Crystal & Symmetry & Case & Functional & E_vac − E_CBM [eV] & expt. \\
\hline
In2GaAs3 & Imm2 & (100) surface, 6.3 Å film & PBE+D3 & 4.53 & - \\
akimotoite (MgSiO₃) & R3̄ & (112̄0) facet, film thickness 4.7 Å & r²SCAN & 2.43 & - \\
rutile HfO₂(100) surface & - & film thickness 12.0 Å & PBEsol & 3.75 & HfO2 (phase not stated): electron affinity 2.5 eV \\
ZnGeN₂(112̄0) surface & R3m & film thickness 4.8 Å & vdW-DF2 & 5.37 & - \\
WSe2 & - & sheet & PBEsol & 3.46 & - \\
MgZnO₂(010) surface & Cm & film thickness 8.3 Å & LDA & 4.14 & - \\
CdHgSTe(112̄0) surface & P3m1 & film thickness 8.7 Å & HSE06 & 4.14 & - \\
In₂GaPAs₂(100) surface & Imm2 & film thickness 8.4 Å & PBE & 3.99 & - \\
MgHgSe₂(112̄0) surface & P3m1 & film thickness 8.5 Å & LDA & 4.59 & - \\
PbSe & - & (001) film, about 9 Å thick, with barium in place of the outermost lead & WC & 2.37 & - \\
SiO₂ & - & (110) film, about 11 Å thick, with sulfur in place of the outermost oxygen & PBE & 3.43 & - \\
zincblende GaAs(110) surface & F4̄3m & film thickness 10.2 Å & PBE & 4.07 & electron affinity 4.07 eV (single crystal, (110) face, photoelectric threshold minus gap) \\
BaSrO2 & R-3m & (11-20) surface, 7.6 Å film & r²SCAN & 0.85 & - \\
LaAgOS(100) surface & P4/nmm & film thickness 8.1 Å & PBE & 2.72 & - \\
chalcopyrite CuAlTe₂(110) surface & - & film thickness 8.6 Å & PBE+D3(BJ) & 4.03 & - \\
Lu2Si2O7 & C2/m & (110) surface, 5.3 Å film & PBE & 2.81 & - \\